| Formula | Symmetry | System | Theory | Remark | Result |
|---|---|---|---|---|---|
| SrAg5Zn | I-4m2 | - | SevenNet-l3i5 (machine-learned potential) | without LO-TO splitting | top optical phonon 173 cm-1 |
| tetragonal TaNb₂Al | P4/mmm | - | r2SCAN | - | resistivity from phonons at 300 K (in the basal plane) 31.86 μΩ cm; resistivity from phonons at 300 K (along c) 25.74 μΩ cm; electron-phonon coupling constant λ 0.424; electrons' mean free path at 300 K 5.491 nm |
| trigonal Sb₄Se₄Br₃Cl | P3m1 | - | PET-OMat-S+D3(BJ) (machine-learned potential) | - | shear modulus (Hill average) 11.11 GPa; Young's modulus (Hill average) 28.40 GPa; elastic constant C11 54.38 GPa; elastic constant C12 18.70 GPa; elastic constant C13 10.62 GPa; elastic constant C33 23.30 GPa |
| hexagonal AuZn₂Al₆ | P-62m | - | MACE-MPA-0 (machine-learned potential) | - | elastic constant C44 16.96 GPa; Poisson's ratio (Hill average) 0.403; longitudinal speed of sound in a polycrystal 4.165 km/s; transverse speed of sound in a polycrystal 1.677 km/s; elastic Debye temperature 220.8 K |
| rhombohedral Ge₂SiC | R3m | - | GAM | - | calculated band gap 0.0 eV |
| zinc-blende Si₀.₅Ge₀.₅ | - | uniaxial [110] strain of +2.25% | Tersoff (force field) | - | energy relative to the unstrained cell 4.858 meV/atom; uniaxial stress, positive in tension 3.259 GPa |
| GaB2N2P | I-4m2 | - | r2SCAN | - | energy of formation -0.4 eV/atom |
| tetragonal MgTaCo₂ | P4/mmm | - | r2SCAN | without LO-TO splitting | top optical phonon 298 cm-1 |
| TaRuAs | F-43m | - | HSE12s | - | calculated smallest direct gap 1.716 eV |
| Sc2Zn3Al | Cm | - | r2SCAN | - | energy of formation -0.4 eV/atom |
| tetragonal WCu₂Ni | P4/mmm | cell parameters taken from WRu₂Ni | r2SCAN | - | net moment 0.7 μB/atom |
| tetragonal AlB₄N₅ | I-4 | - | BEEF-vdW | without LO-TO splitting | top optical phonon 1025 cm-1 |